Calculated properties

HSE06 on r2SCAN geometries run on amorphous InGaZnO4 with a low mass density of 5.24 g cm⁻³, O atom (bonded to 1 In, 1 Ga and 1 Zn at 1.84 to 2.02 Å), non-defective cell, melt-quench realization 8 (remark: such values missed their lab check; a learned potential made the glass) finished: ¹⁷O quadrupolar coupling constant C_Q = 5.47 MHz
HSE06 on r2SCAN geometries run on amorphous indium gallium zinc oxide with an atomic ratio of In:Ga:Zn = 3:1:1, O atom (bonded to 1 In, 1 Ga and 1 Zn; to 1 In and 2 Ga without the defect; 3.77 Å from the defect) at interstitial H (charge -1; as a hydroxyl; nearest metals Zn at 2.5 Å, Ga at 2.5 Å, Zn at 2.5 Å, In at 2.6 Å and In at 2.8 Å) (remark: such values missed their lab check; a learned potential made the glass; it may ionize in a larger cell; metals trap two of the electrons, and in HSE06 such forms are almost never as stable as charge +1; includes a lasting rearrangement of the glass; the sign means little, as η is near 1) finished: ¹⁷O quadrupolar coupling constant C_Q = -4.24 MHz
r2SCAN with semicore states run on amorphous indium gallium zinc oxide with an atomic ratio of In:Ga:Zn = 2:2:1, O atom (bonded to 1 In and 2 Ga at 1.83 to 2.27 Å), non-defective cell, melt-quench realization 8 (remark: such values missed their lab check; a learned potential made the glass) finished: ¹⁷O quadrupolar coupling constant C_Q = 4.80 MHz
HSE06 on r2SCAN geometries run on amorphous In-Ga-Zn oxide (In:Ga:Zn = 2:3:1), O atom (bonded to 3 In and 1 Ga; 2.96 Å from the defect) at interstitial H (charge -1; as a hydroxyl; nearest metals Ga at 2.5 Å, In at 2.5 Å, Ga at 2.6 Å, Ga at 3.0 Å and Ga at 3.0 Å) (remark: such values missed their lab check; a learned potential made the glass; it may ionize in a larger cell; metals trap two of the electrons, and in HSE06 such forms are almost never as stable as charge +1) finished: ¹⁷O quadrupolar coupling constant C_Q = 3.36 MHz
HSE06 on r2SCAN geometries run on amorphous In-Ga-Zn oxide (In:Ga:Zn = 2:1:2), O atom (bonded to 2 Ga and 1 Zn at 1.81 to 1.95 Å), defect-free, quenched sample 1 (remark: such values missed their lab check; a learned potential made the glass) finished: ¹⁷O quadrupolar coupling constant C_Q = 5.33 MHz
r²SCAN run on amorphous indium gallium zinc oxide with an atomic ratio of In:Ga:Zn = 5:1:3, O atom (bonded to 3 In and 1 Zn; 3.01 Å from the defect) at interstitial H (charge +1; as a hydroxyl; nearest metals Zn at 2.6 Å, In at 2.8 Å, Zn at 2.8 Å, In at 2.9 Å and Ga at 3.0 Å) (remark: such values missed their lab check; a learned potential made the glass; includes a lasting rearrangement of the glass) finished: ¹⁷O quadrupolar coupling constant C_Q = 3.16 MHz, electric field gradient asymmetry parameter = 0.55
r²SCAN run on amorphous In-Ga oxide (In:Ga = 3:1), O atom (bonded to 4 In; 3.74 Å from the defect) at an O vacancy holding one H (charge +1; as H on metal; the missing O was bonded to 1 In and 2 Ga; nearest metals Ga at 1.7 Å, In at 2.2 Å, Ga at 2.4 Å, Ga at 2.7 Å and Ga at 3.5 Å) (remark: such values missed their lab check; a learned potential made the glass) finished: ¹⁷O quadrupolar coupling constant C_Q = 3.70 MHz, electric field gradient asymmetry parameter = 0.17
HSE06 on r2SCAN geometries run on amorphous indium gallium zinc oxide with an atomic ratio of In:Ga:Zn = 10:1:1, O atom (bonded to 4 In; 2.97 Å from the defect) at an O vacancy holding one H (charge +1; as H on metal; the missing O was bonded to 4 In; nearest metals In at 2.1 Å, In at 2.2 Å, In at 2.3 Å, In at 2.6 Å and In at 3.5 Å) (remark: such values missed their lab check; a learned potential made the glass) finished: ¹⁷O quadrupolar coupling constant C_Q = 2.18 MHz
LAK on r2SCAN geometries run on amorphous indium-zinc oxide (1:1 In:Zn), O atom (bonded to 2 In and 2 Zn; to 2 In and 1 Zn without the defect; 3.44 Å from the defect) at an O vacancy holding one H (charge +1; as H on metal; the missing O was bonded to 3 In and 1 Zn; nearest metals In at 2.0 Å, In at 2.3 Å, In at 2.5 Å, Zn at 2.6 Å and Zn at 2.6 Å) (remark: such values missed their lab check; a learned potential made the glass) finished: ¹⁷O quadrupolar coupling constant C_Q = -2.18 MHz
HSE06 on r2SCAN geometries run on amorphous indium gallium zinc oxide with an atomic ratio of In:Ga:Zn = 3:1:2, O atom (bonded to 2 In and 2 Zn at 2.01 to 2.31 Å), non-defective cell, melt-quench realization 6 (remark: such values missed their lab check; a learned potential made the glass) finished: ¹⁷O quadrupolar coupling constant C_Q = -2.52 MHz
LAK on r2SCAN geometries run on amorphous indium gallium zinc oxide with an atomic ratio of In:Ga:Zn = 4:2:3, O atom (bonded to 1 In and 2 Ga; 3.27 Å from the defect) at an O vacancy (charge 0; the missing O was bonded to 1 In, 1 Ga and 1 Zn; nearest metals Ga at 1.5 Å, Zn at 1.6 Å, In at 2.1 Å, In at 3.2 Å and In at 3.4 Å) (remark: such values missed their lab check; a learned potential made the glass) finished: ¹⁷O quadrupolar coupling constant C_Q = -4.77 MHz
LAK on r2SCAN geometries run on amorphous gallium-zinc oxide (5:1 Ga:Zn), O atom (bonded to 1 Ga and 3 Zn; 2.79 Å from the defect) at interstitial H (charge -1; as H on metal; nearest metals Zn at 1.7 Å, Ga at 1.7 Å, Zn at 3.1 Å, Ga at 3.2 Å and Zn at 3.2 Å) (remark: such values missed their lab check; a learned potential made the glass; usually not the lowest form at this charge; includes a lasting rearrangement of the glass) finished: ¹⁷O quadrupolar coupling constant C_Q = 3.90 MHz
LAK on r2SCAN geometries run on amorphous indium-gallium oxide (1:1 In:Ga), O atom (bonded to 2 In and 2 Ga at 1.86 to 2.31 Å), non-defective cell, melt-quench realization 2 (remark: such values missed their lab check; a learned potential made the glass) finished: ¹⁷O quadrupolar coupling constant C_Q = 2.54 MHz
r²SCAN run on amorphous In-Ga-Zn oxide (In:Ga:Zn = 4:1:1), O atom (bonded to 2 In, 1 Ga and 1 Zn at 2.00 to 2.30 Å), defect-free, quenched sample 3 (remark: such values missed their lab check; a learned potential made the glass) finished: ¹⁷O quadrupolar coupling constant C_Q = 1.67 MHz, electric field gradient asymmetry parameter = 0.85
r²SCAN run on amorphous indium gallium zinc oxide with an atomic ratio of In:Ga:Zn = 5:1:6, O atom (bonded to 1 In, 1 Ga and 1 Zn; 3.00 Å from the defect) at an O vacancy holding one H (charge -1; as H on metal; the missing O was bonded to 1 In, 1 Ga and 1 Zn; nearest metals Ga at 1.6 Å, In at 2.2 Å, Zn at 2.9 Å, In at 3.3 Å and In at 3.5 Å) (remark: such values missed their lab check; a learned potential made the glass; it may ionize in a larger cell; metals trap two of the electrons, and in HSE06 such forms are almost never as stable as charge +1) finished: ¹⁷O quadrupolar coupling constant C_Q = 3.19 MHz, electric field gradient asymmetry parameter = 0.45
r²SCAN run on amorphous indium gallium zinc oxide with an atomic ratio of In:Ga:Zn = 1:1:4, O atom (bonded to 4 Zn at 1.95 to 2.01 Å), non-defective cell, melt-quench realization 1 (remark: such values missed their lab check; a learned potential made the glass; the sign means little, as η is near 1) finished: ¹⁷O quadrupolar coupling constant C_Q = 2.46 MHz, electric field gradient asymmetry parameter = 0.94
r²SCAN run on amorphous indium-zinc oxide (1:3 In:Zn), O atom (bonded to 4 Zn; 2.65 Å from the defect) at interstitial H (charge -1; as a hydroxyl; nearest metals Zn at 2.2 Å, In at 2.4 Å, Zn at 2.5 Å, In at 2.6 Å and Zn at 2.6 Å) (remark: such values missed their lab check; a learned potential made the glass; it may ionize in a larger cell; metals trap two of the electrons, and in HSE06 such forms are almost never as stable as charge +1; includes a lasting rearrangement of the glass) finished: ¹⁷O quadrupolar coupling constant C_Q = 1.18 MHz, electric field gradient asymmetry parameter = 0.80
r²SCAN run on amorphous Ga2O3, O atom (bonded to 3 Ga; 2.44 Å from the defect) at interstitial H (charge -1; as a hydroxyl; nearest metals Ga at 2.5 Å, Ga at 2.6 Å, Ga at 2.6 Å, Ga at 2.7 Å and Ga at 3.0 Å) (remark: such values missed their lab check; a learned potential made the glass; metals trap two of the electrons, and in HSE06 such forms are almost never as stable as charge +1) finished: ¹⁷O quadrupolar coupling constant C_Q = 4.80 MHz, electric field gradient asymmetry parameter = 0.87
r²SCAN run on amorphous In-Ga-Zn oxide (In:Ga:Zn = 2:1:1), O atom (bonded to 4 In at 2.14 to 2.21 Å), defect-free, quenched sample 5 (remark: such values missed their lab check; a learned potential made the glass) finished: ¹⁷O quadrupolar coupling constant C_Q = 1.71 MHz, electric field gradient asymmetry parameter = 0.53
r²SCAN run on amorphous gallium-zinc oxide (1:2 Ga:Zn), O atom (bonded to 4 Zn; 3.42 Å from the defect) at interstitial H (charge +1; as a hydroxyl; nearest metals Zn at 2.5 Å, Zn at 2.5 Å, Zn at 2.7 Å, Zn at 2.9 Å and Zn at 3.2 Å) (remark: such values missed their lab check; a learned potential made the glass; includes a lasting rearrangement of the glass) finished: ¹⁷O quadrupolar coupling constant C_Q = 5.01 MHz, electric field gradient asymmetry parameter = 0.27
LAK on r2SCAN geometries run on amorphous indium-gallium oxide (1:2 In:Ga), O atom (bonded to 1 In and 3 Ga; 3.70 Å from the defect) at an O vacancy holding one H (charge +1; as H on metal; the missing O was bonded to 1 In and 2 Ga; nearest metals Ga at 1.9 Å, Ga at 2.0 Å, In at 2.3 Å, In at 3.3 Å and Ga at 3.5 Å) (remark: such values missed their lab check; a learned potential made the glass) finished: ¹⁷O quadrupolar coupling constant C_Q = 4.19 MHz
LAK on r2SCAN geometries run on amorphous indium gallium zinc oxide with an atomic ratio of In:Ga:Zn = 1:3:6, O atom (bonded to 1 Ga and 2 Zn; 3.62 Å from the defect) at interstitial H (charge -1; as a hydroxyl; nearest metals Zn at 2.3 Å, Zn at 2.4 Å, Ga at 2.4 Å, Zn at 2.7 Å and Zn at 2.9 Å) (remark: such values missed their lab check; a learned potential made the glass; metals trap two of the electrons, and in HSE06 such forms are almost never as stable as charge +1) finished: ¹⁷O quadrupolar coupling constant C_Q = 5.17 MHz
r²SCAN run on amorphous In-Ga-Zn oxide (In:Ga:Zn = 2:1:3), O atom (bonded to 3 In; to 4 In without the defect; 2.49 Å from the defect) at interstitial H (charge -1; as a hydroxyl; nearest metals Zn at 2.4 Å, Zn at 2.6 Å, In at 2.7 Å, In at 2.7 Å and Zn at 2.8 Å) (remark: such values missed their lab check; a learned potential made the glass; it may ionize in a larger cell; metals trap two of the electrons, and in HSE06 such forms are almost never as stable as charge +1; includes a lasting rearrangement of the glass) finished: ¹⁷O quadrupolar coupling constant C_Q = 4.50 MHz, electric field gradient asymmetry parameter = 0.44
HSE06 on r2SCAN geometries run on amorphous indium gallium zinc oxide with an atomic ratio of In:Ga:Zn = 3:2:1, O atom (bonded to 2 In and 1 Ga; 3.26 Å from the defect) at an O vacancy holding one H (charge +1; as H on metal; the missing O was bonded to 3 In and 1 Ga; nearest metals In at 1.9 Å, In at 2.2 Å, In at 2.6 Å, Ga at 2.7 Å and In at 3.8 Å) (remark: such values missed their lab check; a learned potential made the glass) finished: ¹⁷O quadrupolar coupling constant C_Q = 6.43 MHz